DFT results

According to r²SCAN, SrInAlO₄ (space group P4₁22, no. 91) has a cell volume per atom of 13.0 Å³/atom.
According to r2SCAN+rVV10, BiMoO₄ (space group I-4m2, no. 119) has a cell volume per atom of 15.3 Å³/atom.
According to r2SCAN+rVV10, CuAuGeSe₃ (space group P2₁/c, no. 14) has a cell volume per atom of 23.1 Å³/atom.
According to r²SCAN, LiMn₂RhPt₂ (space group P4/mmm, no. 123) has a cell volume per atom of 14.1 Å³/atom.
At the r2SCAN+rVV10 level, SnNbF₆ (space group Cmce, no. 64) shows a cell volume per atom of 13.3 Å³/atom.
At the r2SCAN+rVV10 level, NdPd₂Sn (space group P6₃/mcm, no. 193) (treated as non-magnetic) shows a cell volume per atom of 20.7 Å³/atom.
According to r²SCAN, Mn₃Zn (space group P4/nmm, no. 129) has a cell volume per atom of 14.5 Å³/atom.
At the r²SCAN level, Al₂MoO₆ (space group R3, no. 146) shows a cell volume per atom of 10.3 Å³/atom.
At the r2SCAN+rVV10 level, BeAl₂Sn₂N₄ (space group Pmc2₁, no. 26) shows a cell volume per atom of 12.5 Å³/atom.
According to r²SCAN, Fe4Ni2Pt (space group I4/mmm) has a cell volume per atom of 12.2 Å³/atom.
At the r²SCAN level, ZnIn2As2Te (space group Imm2) shows a cell volume per atom of 28.5 Å³/atom.
According to r²SCAN, SiB₂O₅ (space group P2₁2₁2₁, no. 19) has a cell volume per atom of 9.7 Å³/atom.
At the r²SCAN level, Be₂AlPN₄ (space group P-4m2, no. 115) shows a cell volume per atom of 8.5 Å³/atom.
At the r²SCAN level, Ti7MnAl24 (space group P4mm) shows a cell volume per atom of 15.5 Å³/atom.
At the r2SCAN+rVV10 level, YScSe₃ (space group Pnma, no. 62) (treated as non-magnetic) shows a cell volume per atom of 24.0 Å³/atom.
According to r²SCAN, BaTa4Ni4 (space group Cmme) (no spin) has a cell volume per atom of 20.8 Å³/atom.